Calculated properties

formula; space group; case; method; result
4H-SiC; P63mc; Si on C's site next to Si on C's site, 4H polytype, charge +1, Cs symmetry, local vibrational mode: the 2nd highest of 3, in a phonon gap; DFT-r2SCAN; "fractional contribution of the defect's silicon atom to the kinetic energy of the mode 0.31; fractional contribution to the mode kinetic energy from one Si neighbor 2.16 Å from the defect's Si 0.20; fraction of the mode's kinetic energy on a nearby Si atom (largest contribution among 3 such atoms) 0.12; fractional contribution to the mode kinetic energy from one Si neighbor 2.17 Å from the defect's Si 0.10; modal KE fraction (nearby Si, 2nd highest value of 3) 0.07; mode kinetic energy fraction on the 3rd-largest contributor of 3 nearby Si atoms 0.05"
diamond-cubic Ge; Fd-3m; substitutional Si next to substitutional Si, at the measured lattice, charge 0, D3d symmetry, local vibrational mode: the 2nd highest of 3, shared by the defect's Si and Si, 2-fold degenerate; DFT-r2SCAN; "fraction of the mode's kinetic energy on one of the two Si atoms of the defect 0.41; fraction of the mode's kinetic energy on the other of the two defect Si atoms 0.41; fraction of the mode's kinetic energy on a Ge atom 2.41 Å from the defect's Si atom (larger fraction of 2 such atoms) 0.03; mode KE fraction on one Ge at 2.41 Å from defect Si (lower of 2 values) 0.03; mode KE fraction on one Ge at 2.42 Å from defect Si (max. of 4 values) 0.03; 2nd highest kinetic energy distribution (KED) fraction among the 4 germanium atoms 2.42 Å from the defect's silicon 0.03"